Ba2Nd2Cd2H (I-4, no. 82)
functional: r2SCAN+rVV10, for its lowest face
E_surf: 0.37 J/m^2
work function: 2.65 eV

RbTi2N3 (Cmc21, no. 36)
functional: r2SCANh
calculated direct gap Eg^dir: 2.44 eV
ρ: 4.17 g/cm3
formation energy ΔEcp relative to the most competing phases: -12 meV per atom

NaTi5O4 (P63mc, no. 186)
functional: r2SCAN+rVV10
shear modulus of elasticity: 122 GPa
Young's modulus: 298 GPa

alpha-tungsten monoboride (I41/amd, no. 141)
functional: revTPSS
ρ: 15.78 g/cm3
DOS at EF: 0.29 per eV per atom
experiment: density = 16 g/cm³ (tetragonal, X-ray density)